Computed values

formula & space group & theory & lowest optical phonon at the zone centre (negative if imaginary) [cm⁻¹] \\
\hline
Ir$_4$PdAuZn$_6$ & I4/mmm & PET-MAD-S 1.6 (machine-learned potential) & 53.85 \\